1. α-Ge3N4, neutral vacancy on the nitrogen sublattice (V_N) (site 3 of 4), 28-atom supercell, Ge-rich conditions: GGA-PBE formation energy 2.52 eV
2. Al2CTe, film, in (11-20) orientation,, ~7 Å thick, indexed on the ordered crystal's axes: WC calculated band gap 0.78 eV
3. B6N3As2P in #157: GGA-PBE Hill shear modulus 133.5 GPa, VRH Young's modulus 324.9 GPa, highest Γ-point phonon frequency of the simulation cell 945.2 cm⁻¹, Hill-averaged Poisson ratio 0.217, empirical Vickers hardness estimate 20.16 GPa, isotropic aggregate V_P 9.403 km s⁻¹
4. In3GaO6 in #146, neutral gallium-on-indium antisite defect (Ga_In) (site 1 of 3), 40-atom supercell, referenced to the pure elements: MACE-MPA-0+D3(BJ) (machine-learned potential) formation energy -0.27 eV
5. MoCoSi, film, in (110) orientation,, approximately 8 Å thick, indexed in the ordered unit cell, with Ti on the outermost Co sites: GGA-PBE magnetic moment per atom 0.14 μB/atom
6. Ti2NbN3 in #71, neutral vacancy on the nitrogen sublattice (V_N) (site 1 of 2), 30-atom supercell: GGA-PBE density of states within about 0.4 eV of the Fermi energy 0.444 states/eV per atom
7. Co2NiSi6 (101) surface in #139, 14.8 Å slab: GGA-PBE density of states within about 0.2 eV of the Fermi energy 0.348 states/eV per atom
8. TiVGe4 in #22: GGA-PBE unit-cell parameter a 4.984 angstrom, b lattice parameter 8.551 angstrom, length of lattice vector c 8.730 angstrom, ρ 6.951 g/cc, mean nearest-neighbour (NN) spacing 2.610 angstrom, shortest interatomic distance 2.607 angstrom
9. TaTe4 (100) surface in #124, 19.8 Å slab: GGA-PBE surface formation energy 0.10 J m⁻²
10. rock-salt NbC (001) surface, 17.9 Å slab: GGA-PBEsol density of states within about 0.2 eV of the Fermi energy 0.392 states/eV per atom
11. MgCdHgSe3 in P3m1, neutral Mg vacancy, 24-atom cell: GGA-PBEsol (remark: doubtful: the moment doesn't fit the electron count, so bands are partly filled on this k-mesh) total magnetic moment per cell 0.754 Bohr magnetons, maximum spin magnetic moment on a single atom 0.072 Bohr magnetons
12. Hf3Ru3BiP2 in #174: GGA-PBEsol density of states within about 0.4 eV of the Fermi energy 0.491 states/eV per atom
13. InAl2P3 in #119, cadmium at the indium position (Cd_In), site fraction 1/5: GGA-PBE (remark: doubtful) total magnetic moment per cell 0.000 Bohr magnetons, maximum spin magnetic moment on a single atom 0.000 Bohr magnetons
14. θ-Al2O3 (100) surface, 11.6 Å slab: HSE ionisation energy 8.22 eV
15. ZrSnSe4 in #164, neutral vacancy on the tin sublattice (V_Sn), 24-atom supercell, referenced to the pure elements: PET-MAD-S 1.6+D3(BJ) (machine-learned potential) formation energy 3.30 eV
16. SnPtSSe3 in C2/m: LDA calculated direct band gap 0.725 eV